According to r2SCAN+rVV10, the reaction In(tfac)* + Htfac(g) → In(tfac)2* + H* (on O) (tfac = trifluoroacetylacetonate) at a top In atom (originally bonded to 5 O) on bare bixbyite In2O3(111) (1.78 nm² cell) (remark: not checked against measurements; a state may be metastable) has a ΔE_uptake of the ligand of -1.56 eV.
According to r2SCAN+rVV10//rev-vdW-DF2, gamma-ZnCl2 (remark: not checked against measurements; has imaginary modes) has a ΔGf(200 °C) from Zn(s) and Cl2(g, 1 bar), harmonic approximation of -1.158 eV atom⁻¹, a ΔGf(300 °C) from Zn(s) and Cl2(g, 1 bar), harmonic approximation of -1.107 eV atom⁻¹ and a ΔGf(400 °C) from Zn(s) and Cl2(g, 1 bar), harmonic approximation of -1.056 eV atom⁻¹.
According to r2SCAN, Si-site Al neighboring H at an interstitial site (Al_Si–H_i) in quartz (SiO2) (P3221, trigonal) (charge state 0) (remark: such values missed their lab check) has an initial-state O 1s core-level binding energy shift relative to the pristine crystal for an atom 0.9 Å from the defect center of 1.79 eV, an initial-state O 1s core-level binding energy shift relative to the pristine crystal for an atom 1.8 Å from the defect center of -1.03 eV, an initial-state O 1s core-level binding energy shift relative to the pristine crystal for an atom 2.4 Å from the defect center of -1.06 eV, an initial-state Si 2p core-level binding energy shift relative to the pristine crystal for an atom 2.5 Å from the defect center of 0.63 eV, an initial-state O 1s core-level binding energy shift relative to the pristine crystal for an atom 2.6 Å from the defect center of -1.00 eV and an initial-state O 1s core-level binding energy shift relative to the pristine crystal for an atom 3.0 Å from the defect center of 0.50 eV.
According to ωB97M-V//ωB97X-D3(BJ), the gas-phase dissociation AlMeF2 → AlF2 + CH3 (remark: not checked against measurements) has a BDE at 0 K of 3.73 eV.
At the HSE06 on r2SCAN geometries level, an In atom (neighbours O at 2.07, 2.10, 2.13 and 2.13 Å; H at 2.27 Å; nearest metal In at 3.22 Å; 2.27 Å from the defect) at interstitial H (charge 0; as H on metal; nearest metals In at 2.3 Å, Ga at 2.3 Å, In at 2.4 Å, Ga at 2.4 Å and Ga at 2.9 Å) in amorphous In-Ga-Zn-O (In:Ga:Zn = 2:2:1) (remark: a learned potential made the glass; this form is never the stable one in HSE06) shows a spin-up minus spin-down s-electron count in the atomic PAW sphere of -0.006 electrons, a np↑ − np↓ within the atomic PAW sphere of -0.001 electrons and a d contribution to the atomic spin moment inside the PAW sphere of 0.007 electrons.
According to RPBE at r2SCAN's lattice, Hf-site Al neighboring Hf-site Si (Al_Hf–Si_Hf) in ferroelectric orthorhombic HfO2 (charge -3, C1 symmetry, local vibrational mode: the 2nd highest of 2) (remark: its lab check passed, but had no case like this; may lie within the host's longitudinal optical band) has a harmonic vibrational frequency of 774 cm⁻¹.
According to r2SCAN+rVV10//rev-vdW-DF2, CHC(ad) → C2(ad) + H(ad) on β-Mo2N(001) (Mo/N-terminated) (remark: the same calculation in rev-vdW-DF2 missed its lab check) has an activation energy from the adsorbed reactant of 1.01 eV.
At the r2SCAN level, a Zn atom (bonded to 4 O; 3.68 Å from the defect) (the lower in coupling of 2 such) at an O vacancy holding one H (charge -1; as H on metal; the missing O was bonded to 1 Ga and 3 Zn; nearest metals Zn at 1.4 Å, Zn at 1.4 Å, Zn at 1.6 Å, Zn at 3.4 Å and Zn at 3.4 Å) in amorphous In-Ga-Zn-O (In:Ga:Zn = 1:3:6) (remark: such values missed their lab check; a learned potential made the glass; metals trap two of the electrons, and in HSE06 such forms are almost never as stable as charge +1) shows a ⁶⁷Zn quadrupole coupling C_Q (eQV_zz/h) of 19.5 MHz and a quadrupole asymmetry parameter η of 0.34.
At the scalar-relativistic PBE0 level, a pair of neutral Mo and Sb atoms in vacuum (lowest-energy state found, with respect to the isolated atoms) (remark: not checked against measurements) shows a potential energy of interaction with the atoms 0.8 Å apart of 607.0 eV, a potential energy of interaction with the atoms 0.9 Å apart of 378.8 eV, a potential energy of interaction with the atoms 1 Å apart of 246.5 eV, a potential energy of interaction with the atoms 1.1 Å apart of 164.0 eV, a potential energy of interaction with the atoms 1.2 Å apart of 110.0 eV and a potential energy of interaction with the atoms 1.3 Å apart of 74.03 eV.
According to dielectric-dependent range-separated hybrid r2SCAN, Te-site Mo in free-standing 2H-MoTe2 single layer (remark: such values missed their lab check) has an acceptor ionization energy (0/-) of 1.19 eV, a charge-state transition level (0/-) under the CBM of 0.71 eV and a vacuum-referenced (0/-1) charge transition level of -4.21 eV.
At the r2SCAN+rVV10 level, Ba-doped tetragonal (P42/nmc) HfO2 with Ba on 9.38% of cation sites and compensating vacancies on 4.69% of O sites (fully relaxed Hf29Ba3O61 supercell, one special quasi-random structure) (remark: this method missed its lab check; a more distorted form of the stress-free polar phase is lower; the tetragonal cell is distorted, and is tetragonal only on average) shows an E − E_Pca2_1 of -66.8 meV per formula unit.
According to PBEsol, a 4-atom Sn cluster on monolayer MoS2 (lowest form found, unreacted with the surface) (remark: the same calculation in r2SCAN+rVV10 missed its lab check) has a per-atom dissociation energy of the supported cluster into isolated adatoms of 1.47 eV, a binding energy of one atom to the rest of the adsorbed cluster, relative to an isolated adatom (positive if bound) of 2.04 eV and a splitting energy into 2-atom + 2-atom adsorbed clusters of 2.16 eV.